DFT results

formula & space group & theory & result \\
\hline
lanthanum zirconium nitride La3ZrN4 & P63/mmc & r2SCAN & cell volume per atom 16.3 Å³/atom \\
Ga2O2(SeO3) & Pbcm & r2SCAN+rVV10 & E_form -1.54 eV/atom \\